First-principles data

According to r2SCAN-L, Sc₃Au₂Al₂Zn₂ (Cm, No. 8) (remark: doubtful: it includes the strain energy of another functional's geometry) has a ΔH_mix relative to Sc₃Au₂Zn₄ (C2/m) and Sc₃Au₂Al₄ (C2/m) of -2.620 meV/atom.

According to DFT-r2SCAN, Sc₃Au₂Al₃Zn (Cm, No. 8) (remark: doubtful: the cell and its end members may not have kept one structure) has a ΔH_mix relative to Sc₃Au₂Zn₄ (C2/m) and Sc₃Au₂Al₄ (C2/m) of -11.40 meV/atom.